First-principles data

crystal & symmetry & system & theory & lowest optical phonon at the zone centre (negative if imaginary) [cm⁻¹] \\
\hline
GaAlPSb & R3m, No. 160 & - & PET-OMat-S (machine-learned potential) & 66.62 \\
Bh CoPt & P-6m2 & - & MEAM (force field) & 130.3 \\
TaRuN & P4/nmm & - & DFT-PBE & 55.83 \\
Y$_{2}$Sc$_{2}$InN$_{5}$ & I4mm, No. 107 & - & MACE-MPA-0+D3(BJ) (machine-learned potential) & 95.25 \\
graphite (carbon) & P6$_{3}$/mmc, No. 194 & sheet, 1 layer & r2SCAN+rVV10 & 885.9 \\
BaAgNiP2 & I-4m2 & - & DFT (LDA) & 73.76 \\
HFeSe$_{2}$ & Pnnm, No. 58 & - & PET-OMat-S (machine-learned potential) & 134.4 \\
Ni$_{2}$GeSi & P2$_{1}$/m, No. 11 & - & SevenNet-0 (machine-learned potential) & 90.39 \\
FeCoNi & C2/m, No. 12 & - & MEAM (force field) & 117.7 \\
MgAg & R-3m & - & PET-OMAD-S (machine-learned potential) & 116.4 \\
ZrMoN2 & P-6m2 & - & DFT-PBEsol & 175.6 \\
Hf$_{2}$Ta$_{3}$ & C2/m, No. 12 & - & PET-OMAD-S (machine-learned potential) & 48.16 \\